When MgW4AlC2 (space group P-6m2) is calculated with LDA, the E_form is 0.03 eV/atom.
When V2AlC MAX phase (space group P63/mmc) is calculated with PET-MAD-S 1.6 (machine-learned potential) (remark: without LO-TO splitting), the highest optical phonon frequency at Γ is 699 cm⁻¹.
When CsNaHgS2 (space group I-4m2) is calculated with HSE06, the computed electronic band gap is 1.82 eV.
We ran optPBE-vdW on K (space group Im-3m) (biaxially strained by -2% in the (001) plane) and found that its in-plane ρλ product is 21.75 10⁻¹⁶ Ω m², its ρλ product along [001] is 21.66 10⁻¹⁶ Ω m², its strain energy Es is 0.638 meV atom⁻¹ and its average in-plane normal stress (+ tensile, − compressive) is -0.047 GPa.
When MgCu3B (space group Amm2) is calculated with r2SCAN, the density of states within about 0.2 eV of the Fermi energy is 0.346 states/eV per atom, the direction-averaged ωp is 6.442 eV and the orientation-averaged ρλ product is 9.588 10⁻¹⁶ Ω m².
When ZrGeO4 (space group I41/amd) (biaxially strained by +1% in the (001) plane) is calculated with PET-MAD-S 1.6 (machine-learned potential), the directionally averaged lattice thermal conductivity κL at room temperature is 15.77 W/(m K), the lattice thermal conductivity κ⊥ (normal to c) at room temperature is 13.97 W/(m K), the κL,c(300 K) is 19.36 W/(m K) and the mean κ_lat of the monoisotopic crystal at room temperature is 16.09 W/(m K).
We ran MACE-MPA-0 (machine-learned potential) on LiAg5In2Al4Se12 (space group I-4) and found that its mean atomic volume is 26.3 Å³ per atom.
We ran PBEsol on Mg2CdZnTe4 (space group Pmm2) and found that its longitudinal acoustic velocity (polycrystalline average) is 3.531 km s⁻¹, its transverse elastic wave velocity in the polycrystal is 1.734 km s⁻¹ and its elastic Debye temperature θD is 182.4 K.